DFT results

At the DFT (PBEsol) level, VAgGa2 in P4/mmm shows a K_0 of 128 GPa. At the DFT (r2SCAN) level, Sc2N in P63mc shows a formation energy per atom of -1.43 eV per atom. According to DFT (r2SCAN), TiV2Mo in Fm-3m has a K_0 of 187 GPa. At the WC level, Ti3Mo2Co in P4/mmm shows a net magnetic moment μ of 0.04 Bohr magnetons per atom. At the MACE-MPA-0 (machine-learned potential) level, Lu6As2PSb3 in C2/m shows a K_0 of 71 GPa. At the DD-r2SCANH level, cubic Cs2NaAlF6 (-2% (001) biaxial strain) shows a calculated E_g (direct) of 12.61 eV. At the hybrid DFT (HSE06) level, Co2HfSi2 in I4/mmm shows a min. optical phonon freq. at Γ (imag. as negative) of 141.5 1/cm. According to DFT (PBEsol), TaW in Cmme has a K_0 of 261 GPa. At the DFT (PBEsol) level, Si2CGe in P3m1 (+2.4% biaxial strain in the (0001) plane, other dimensions held) (remark: doubtful) shows an out-of-plane (c-axis) ρλ product of 56.83 10⁻¹⁶ Ω m². At the DFT (PBEsol) level, In2Ga3SbAs4 in R3m shows a min. optical phonon freq. at Γ (imag. as negative) of 28.55 1/cm. According to BLYP+D3, Mg3CaO4 in Pmmm has a volume per atom of 10.7 Å³/atom. At the PET-MAD-S 1.6+D3(BJ) (machine-learned potential) level, HfRuIBr5 in Cm shows a formation energy per atom of -1.28 eV per atom. At the PET-OMAD-S (machine-learned potential) level, YTa2Ru3 in P4/mmm shows a volume per atom of 16.8 Å³/atom. According to MGGAC, AgAuCuSbTe4 in P222 has a calculated bandgap energy of 0.00 eV. At the DFT (PBEsol) level, YbNi4Cd in F-43m (-3% biaxial strain in the (111) plane) shows a volume per atom of 13.1 Å³/atom. According to evGW0@r2SCAN, 2H-GaS has a calculated E_g (direct) of 3.264 eV. When it is measured, the smallest direct gap is 2.83 eV (single crystal, 298 K, peak position, possibly excitonic, reflection peak). According to OFR2, SrPbFeNbO6 in F-43m (remark: not the ground state) has a volume per atom of 12.6 Å³/atom. According to MACE-MPA-0 (machine-learned potential), Ca2HfZrSb4 in P2/m (remark: without LO-TO splitting) has a highest Γ-point phonon frequency of 194 1/cm. According to DFT (PBEsol), BaPbCdO2Br2 in Cm has a static k value of 14.0. According to DFT (r2SCAN), TaW2Ga in P4/mmm has a mass per unit volume of 15.97 g/cm^3, a mean distance to the closest neighbouring atom of 2.720 angstrom, a unit cell dimension a of 3.342 angstrom, a c lattice constant of 5.756 angstrom and an avg. NN distance at the W site (14 neighbors) of 2.948 angstrom. According to PET-MAD-S 1.6+D3(BJ) (machine-learned potential), LaH2Br in R-3m has a K_0 of 34 GPa. At the DFT (PBEsol) level, zinc-blende SnC in F-43m shows a frequency of the highest optical mode at Γ in the computed cell of 639.5 1/cm. According to rSCAN, Sc2HfInC in P4/mmm has a mean density of states in a window of roughly ±0.4 eV centred on E_F of 0.395 states/eV per atom. At the AM05 level, MnGa2S2O2 in C2 (remark: not the ground state; doubtful: it includes the strain energy of another functional's geometry) shows a formation energy per atom of -1.02 eV per atom.